First-principles data

* Al5InTe3Se3, free-standing 2D crystal: LAK (remark: doubtful: it includes the strain energy of another functional's geometry) enthalpy of mixing from the two-dimensional end members In2TeSe and Al2TeSe of the same structure type 9.059 meV/atom
* AlIn5Te3Se3, free-standing 2D crystal: LAK (remark: doubtful: it includes the strain energy of another functional's geometry) enthalpy of mixing from the two-dimensional end members In2TeSe and Al2TeSe of the same structure type 0.538 meV/atom